Compound & Space group & Theory & Result \\
\hline
La5MgIn3 & P63/mcm, no. 193 & r²SCAN & ΔH_f -0.47 eV/atom \\
Mn5Ge3 & P63/mcm, no. 193 & r²SCAN & shear modulus 62 GPa; Young's modulus (Y) 155 GPa \\